Simulation summary

When a zinc-on-gallium substitution (Zn_Ga) (next to 2 As and 2 P) in Al2Ga2As3P in Pm (1 out of 8) is calculated with GGA-PBE (remark: doubtful: it includes the strain energy of another functional's geometry), the ΔE_sub is 0.76 eV.